Simulation summary

| compound | case | functional | remark | (0/2+) thermodynamic transition level below the conduction band edge [eV] | (0/2+) thermodynamic transition level above the valence band edge [eV] |
|---|---|---|---|---|---|
| self-trapped holes (a peroxide at charge +2) in amorphous InGaZnO4 of low density (5.53 g/cm³) | within a few Å of an O atom contributing to the VBM, initially fourfold coordinated by Ga (1.95 Å) and Zn (1.97, 2.04, 2.08 Å) | HISS | a learned potential made the glass; not checked against measurements, and a related check on crystals missed; one site in one model | 1.75 | 1.51 |